Crystal & Case & Functional & Remark & Most-stable-site segregation energy, bulk RuAl same-site reference, negative when bound [eV] \\
\hline
Σ9 (221) symmetric tilt grain boundary about the [1-10] axis in CsCl-type RuAl with Cl in place of Al & 1.25 solute atoms per nm² & RPBE & not checked against measurements & -1.09 \\